{"formula": "strontium niobium oxynitride", "sg": "I4/mcm", "xc": "r2SCAN shifted to the HSE06 gap", "direct absorption at 589 nm [per μm]": 4.5}
{"formula": "Ti5V(PO4)6", "sg": "P1", "xc": "r2SCAN+U shifted to the HSE06 gap", "direct absorption at 589 nm [per μm]": 3.7}
{"formula": "C22H16N2O2", "sg": "P-1", "xc": "r2SCAN+rVV10 shifted to the HSE06 gap", "direct absorption at 589 nm [per μm]": 5.6}
{"formula": "V2AtCl5", "sg": "Pm", "xc": "r2SCAN+U+rVV10 shifted to the HSE06 gap", "direct absorption at 589 nm [per μm]": 6.7}
{"formula": "BaAg6F12", "sg": "R-3m", "xc": "r2SCAN shifted to the HSE06 gap", "direct absorption at 589 nm [per μm]": 26}
{"formula": "ZnPt3O6", "sg": "Cmmm", "xc": "r2SCAN shifted to the HSE06 gap", "direct absorption at 589 nm [per μm]": 6.6}
{"formula": "BaRu(BO3)2", "sg": "R-3", "xc": "r2SCAN shifted to the HSE06 gap", "direct absorption at 589 nm [per μm]": 25}
{"formula": "Mn12O7F17", "sg": "P1", "xc": "r2SCAN+U shifted to the HSE06 gap", "direct absorption at 589 nm [per μm]": 9.1}
{"formula": "PbHS", "sg": "P21/c", "xc": "r2SCAN shifted to the HSE06 gap + SOC", "direct absorption at 589 nm [per μm]": 6.3}
{"formula": "K6PaO6", "sg": "R-3", "xc": "r2SCAN shifted to the HSE06 gap", "direct absorption at 589 nm [per μm]": 13}
{"formula": "CsPaIrO6", "sg": "Imma", "xc": "r2SCAN shifted to the HSE06 gap", "direct absorption at 589 nm [per μm]": 35}